DFT results

Calculations on BaZn2AlSn in I4mm with PBEsol yield an average volume per atom of 23.3 Å^3/atom.
Calculations on the (010) surface of InAl4P2As3 in Cm (4.0 Å film) with r²SCAN yield an E_surf of 0.68 J m⁻².
Calculations on Ba at the Rb position in Rb2SeF4Br2 in I4/mmm, No. 139 (substituted fraction x = 1/8) with LDA (remark: doubtful: it includes the strain energy of another functional's geometry) yield a ΔE_sub of -2.84 eV.
With PET-OMat-S (machine-learned potential), we obtain for CoPd4Pt4 in Cm, No. 8 a G_VRH of 60.65 GPa, a modulus of elasticity (Hill average) of 164.9 GPa, a max. Γ phonon freq. (computed cell) of 202.7 cm^-1, a Hill-averaged Poisson ratio of 0.360, a longitudinal wave velocity of the polycrystalline aggregate of 4.219 km/s and a transverse sound velocity v_t of the polycrystalline aggregate of 1.976 km/s.
With TASK, we obtain for TiV3C2P2 in P3m1, No. 156 an electronic DOS in a window of about ±0.4 eV centered on the Fermi energy of 0.361 states/eV per atom.
Calculations on LaZnAs2 in P4/nmm with rev-vdW-DF2 (remark: doubtful: it includes the strain energy of another functional's geometry) yield a ΔE_f of -0.78 eV/atom.
With r²SCAN+rVV10, we obtain for PtNi2CuAl4(110) surface in P4mm, No. 99 (4.1 Å thin film) an E_surf of 1.68 J m⁻².
Calculations on Ta4W3(010) surface in Cm, No. 8 (8.0 Å thin film) with r²SCAN+SOC yield a work function Φ of 3.99 eV.
With HSE03, we obtain for a slab cut parallel to the (100) plane of IrB (iridium monoboride) (~8 Å thick, outermost Ir replaced by Co) a magnetic moment per atom of 0.25 Bohr magnetons per atom.
Calculations on Ba4Sr4SiGe3 in P-43m, No. 215 with r²SCAN yield a theoretical band-gap energy of 0.34 eV.
Calculations on Si at the Ga position (12-fold site) in LaCu4Ga6 in P-6m2, No. 187 (substituted fraction x = 1/18) with optB88-vdW yield an electronic DOS in a window of about ±0.4 eV centered on the Fermi energy of 0.323 states/eV per atom.
With r²SCAN+D3(BJ), we obtain for vesignieite BaH2Cu3V2O10 in C2/m, No. 12 (remark: not the ground state) a maximum atom-resolved spin moment of 0.714 μ_B.
Calculations on a neutral Te-on-Cu antisite (11-fold site) in Cu2Te in C2/m (24-atom cell) with r²SCAN+D3(BJ) yield an average outward displacement of the defect's nearest neighbors of 0.195 Å and a greatest distance moved by any host atom of 0.972 Å.
Calculations on CeAl(110) surface in Cmcm, No. 63 (14.4 Å thin film) with PBEsol yield an electronic DOS in a window of about ±0.2 eV centered on the Fermi energy of 2.884 states/eV per atom, a DOS spin polarization near E_F of 55.82 % and a maximum atom-resolved spin moment of 0.928 μ_B.
Calculations on Sc6PtSe5(010) surface in C2/m, No. 12 (11.5 Å thin film) with HSE06 yield a theoretical band-gap energy of 0.25 eV.
With r²SCAN, we obtain for monoclinic scandium oxyfluoride(010) surface (10.2 Å thin film) a mean NN distance of 2.030 Å, a slab thickness between the outermost nuclei of 9.309 Å and a shortest interatomic distance of 1.872 Å.